Computed values

With HSE06, we obtain for Rb$_3$CaZn$_2$F$_9$ in P-3m1, No. 164 a calculated E$_g$^dir of 7.35 eV and a calculated E$_g$ (with SOC) of 7.34 eV.

With HSE06, we obtain for Fr$_2$CmO$_3$ in Cmc2$_1$, No. 36 a calculated E$_g$^dir of 0.85 eV.